Calculated properties

Task: estimate the hybrid DFT (HSE06) result for spinel Y2CdS4 (Fd-3m, cubic).
Answer: calculated least direct gap 2.10 eV and calculated band gap with spin-orbit coupling 2.08 eV

Q: What does GW (G0W0@r2SCAN) give for MnSnF6 (R-3, rhombohedral)?
A: The calculated least direct gap is 5.61 eV, the calculated band gap with spin-orbit coupling is 5.62 eV, the quasiparticle weight at valence top is 0.75 and the quasiparticle weight at conduction bottom is 0.85.

Task: estimate the hybrid DFT (HSE06) result for Cs2TlSc3F12 (R-3m, rhombohedral).
Answer: calculated least direct gap 6.57 eV, calculated band gap with spin-orbit coupling 6.27 eV and calculated least direct gap with spin-orbit coupling 6.28 eV

Q: What does hybrid DFT (HSE06) give for TiBrCl3 (Pmn21, orthorhombic)?
A: The calculated least direct gap is 4.13 eV and the calculated band gap with spin-orbit coupling is 4.03 eV.

Task: estimate the hybrid DFT (HSE06) result for FrPrTe2 (R-3m, rhombohedral) (remark: 4f levels left out).
Answer: calculated least direct gap 2.58 eV, calculated band gap with spin-orbit coupling 1.60 eV and calculated least direct gap with spin-orbit coupling 2.29 eV

Q: What does hybrid DFT (HSE06) give for CoNb2S6 (P-1)?
A: The calculated least direct gap is 0.31 eV.

Q: What does r2SCAN+rVV10 give for TlAgPuBr6 (P-31c)?
A: The calculated least direct gap is 0.21 eV and the calculated band gap with spin-orbit coupling is 0.37 eV.

Task: estimate the hybrid DFT (HSE06) result for KLiTmF5 (P21/c, monoclinic) (remark: 4f levels left out).
Answer: calculated least direct gap 9.59 eV

Q: What does hybrid DFT (HSE06) give for LaDy3S6 (P21/m, monoclinic) (remark: 4f levels left out)?
A: The calculated least direct gap is 1.83 eV.

Q: What does hybrid DFT (HSE06) give for LiCaYS3 (C2/m, monoclinic)?
A: The calculated least direct gap is 2.69 eV and the calculated band gap with spin-orbit coupling is 2.45 eV.

Q: What does DFT (r2SCAN) give for Ra3Bi2O6 (I4/mmm, tetragonal)?
A: The calculated least direct gap is 1.47 eV and the calculated band gap with spin-orbit coupling is 0.84 eV.

Q: What does r2SCAN+rVV10 give for C17H13FN2OS (P-1, triclinic)?
A: The calculated least direct gap is 2.02 eV.

Q: What does hybrid DFT (HSE06) give for RbLiBe2Br6 (R-3, rhombohedral)?
A: The calculated least direct gap is 6.05 eV and the calculated band gap with spin-orbit coupling is 5.94 eV.

Q: What does hybrid DFT (HSE06) give for Ca3BiP (C2/c, monoclinic)?
A: The calculated least direct gap is 1.42 eV, the calculated band gap with spin-orbit coupling is 1.04 eV and the calculated least direct gap with spin-orbit coupling is 1.04 eV.

Q: What does hybrid DFT (HSE06) give for CuGaF5 (Immm, orthorhombic)?
A: The calculated least direct gap is 4.73 eV.

Q: What does hybrid DFT (HSE06) give for Na2UN3 (C2/m, monoclinic)?
A: The calculated least direct gap is 1.08 eV, the calculated band gap with spin-orbit coupling is 0.78 eV and the calculated least direct gap with spin-orbit coupling is 0.78 eV.

Task: estimate the hybrid DFT (HSE06) result for Rb2CrU2Se6 (C2/m).
Answer: calculated least direct gap 0.56 eV

Task: estimate the hybrid DFT (HSE06) result for RaCaSi (P4/nmm, tetragonal).
Answer: calculated least direct gap 0.49 eV, calculated band gap with spin-orbit coupling 0.43 eV and calculated least direct gap with spin-orbit coupling 0.43 eV

Q: What does hybrid DFT (HSE06) give for Cs2LiEuBr6 (Fm-3m)?
A: The calculated least direct gap is 1.40 eV.

Q: What does GW (G0W0@HSE06) give for VWO4 (P-1)?
A: The calculated least direct gap is 1.61 eV, the quasiparticle weight at valence top is 0.76 and the quasiparticle weight at conduction bottom is 0.77.

Q: What does hybrid DFT (HSE06) give for LiNiCoF6 (P42nm)?
A: The calculated least direct gap is 3.07 eV.

Task: estimate the hybrid DFT (HSE06) result for C10H10Cd2N4O10 (P21/c, monoclinic).
Answer: calculated least direct gap 4.47 eV and calculated band gap with spin-orbit coupling 4.42 eV

Task: estimate the r2SCAN+U result for NiCo3O8 (Cmc21, orthorhombic).
Answer: calculated least direct gap 0.87 eV

Q: What does hybrid DFT (HSE06) give for PaI2Br (Imm2)?
A: The calculated least direct gap is 1.32 eV.